Simulation summary

- tetragonal NpSbS (P4/nmm, tetragonal): PET-OMat-S (machine-learned potential) mean atomic volume 23.5 A^3/atom
- orthorhombic CrTiTaC₃ (Imm2, orthorhombic): SevenNet-0 (machine-learned potential) lowest zone-centre optic mode frequency (negative when imaginary) 118.1 1/cm
- hexagonal scandium trichloride (P6₃/m, hexagonal): revM06 theoretical bandgap energy 6.47 eV
- monoclinic Ag₂Sb₂MnSe₆ (C2/m, monoclinic): HSE06 hybrid DFT theoretical bandgap energy 0.00 eV